Q: What does PBEsol ΔSCF on r2SCAN+rVV10 geometries give for a Si atom (bonded to 4 F, and to O of the surface) of intact adsorbed SiF4 on amorphous HfO2 with 6.7 F per nm² (coverage 0.84 per nm²) (remark: its lab check passed, but had no case like this; one small patch, and a learned potential made the glass; the surface is metastable, as it has a lower form; a bond of the surface opens)?
A: The Si 2p3/2 binding energy (referenced to the vacuum level of the adsorbate-free surface, calibrated to one measured line) is 109.15 eV.